{"formula": "Li2SrTiO4", "sg": "I-42m, No. 121", "case": "cell parameters taken from Li2BaTiO4", "xc": "r2SCAN", "mean nearest-neighbour (NN) spacing [Å]": 1.996, "average Sr-site bond length (8 nearest neighbors) [Å]": 2.759}
{"formula": "monoclinic indium orthotantalate", "case": "[010] axis strained by +1%, remaining dimensions unchanged", "xc": "r2SCAN", "mean nearest-neighbour (NN) spacing [Å]": 1.966, "minimum first-shell coordination distance d_min of Ta [Å]": 1.895, "longest Ta bond length in the first coordination shell [Å]": 2.134}
{"formula": "ordered SrSe0.25Te0.75", "sg": "Cmmm, No. 65", "case": "cell parameters taken from Ca4SeTe3", "xc": "r2SCAN", "mean nearest-neighbour (NN) spacing [Å]": 3.106, "average Sr-site bond length (6 nearest neighbors) [Å]": 3.142}
{"formula": "Y2Rh", "sg": "R-3m, No. 166", "case": "cell parameters taken from La2Rh", "xc": "PBEsol", "mean nearest-neighbour (NN) spacing [Å]": 2.789, "average Y-site bond length (3 nearest neighbors) [Å]": 2.789}
{"formula": "Fe5Sn", "sg": "Cmmm, No. 65", "case": "cell parameters taken from Fe5Ge", "xc": "r2SCAN", "mean nearest-neighbour (NN) spacing [Å]": 2.456, "average Sn-site bond length (14 nearest neighbors) [Å]": 2.702}
{"formula": "CaRuNiSi2", "sg": "I-4m2", "case": "on the lattice of CaRuPtSi2", "xc": "r2SCAN", "mean nearest-neighbour (NN) spacing [Å]": 2.534, "average Ni-site bond length (4 nearest neighbors) [Å]": 2.372}
{"formula": "HgSe", "sg": "R3m", "case": "on the lattice of CdSe", "xc": "r2SCAN", "mean nearest-neighbour (NN) spacing [Å]": 2.655, "average Hg-site bond length (4 nearest neighbors) [Å]": 2.656}
{"formula": "ordered TaAs0.5P0.5", "sg": "Pmc21, No. 26", "case": "cell parameters taken from Mo2AsP", "xc": "r2SCAN", "mean nearest-neighbour (NN) spacing [Å]": 2.471, "average Ta-site bond length (6 nearest neighbors) [Å]": 2.551}
{"formula": "Sn3S5Se", "sg": "P31m, No. 157", "case": "+1.5% (0001) biaxial strain, out-of-plane dimension fixed", "xc": "r2SCAN+D3(BJ)", "mean nearest-neighbour (NN) spacing [Å]": 2.593, "minimum first-shell coordination distance d_min of Sn [Å]": 2.579, "longest Sn bond length in the first coordination shell [Å]": 2.699}
{"formula": "LaCo2Ga2B", "sg": "P4/mmm, No. 123", "case": "strained +1.12% in shear between [100] and [001]", "xc": "r2SCAN", "mean nearest-neighbour (NN) spacing [Å]": 2.287, "minimum first-shell coordination distance d_min of Co [Å]": 2.004, "longest Co bond length in the first coordination shell [Å]": 2.004}
{"formula": "Hf3Se4Te2", "sg": "C2/m", "case": "-4.5% biaxial strain in the (100) plane, other dimensions held", "xc": "r2SCAN+D3(BJ)", "mean nearest-neighbour (NN) spacing [Å]": 2.677, "minimum first-shell coordination distance d_min of Se [Å]": 2.627, "longest Se bond length in the first coordination shell [Å]": 2.658}
{"formula": "Ni2AuSi", "sg": "P4/mmm", "case": "on the lattice of Ni2AuGa", "xc": "r2SCAN", "mean nearest-neighbour (NN) spacing [Å]": 2.609, "average Si-site bond length (12 nearest neighbors) [Å]": 2.636}